We ran rev-vdW-DF2 on scission of surface-bound Mo(PF)F2 into surface-bound MoF2 and PF on Mo(110) and found that its Mo-P distance in the transition state (breaking bond) is 2.86 Å, its magnitude of the transition state's imaginary frequency (rigid slab) is 49 cm-1, its net Bader charge on the adsorbate in the transition state is -1.05 e and its zero-point correction to the forward barrier is -0.01 eV.